orthorhombic GeS, 2D slab, number of layers: 2 | rev-vdW-DF2 | cleavage energy: 0.50 J/m²